Computed values

When the electron-induced breakup of a free CH$_2$FCHF molecule into structurally rearranged CH$_2$FCH⁺, a neutral fluorine atom and 2 outgoing electrons (parent molecule: 1,2-difluoroethyl radical) is calculated with ωB97M-V//ωB97X-D3(BJ) (remark: not checked against measurements), the thermodynamic threshold (T = 0 K) is 12.06 eV.